Be2SeS (P-4m2), (100) surface | DFT (r2SCAN) | surface energy γ 0.6 J m⁻²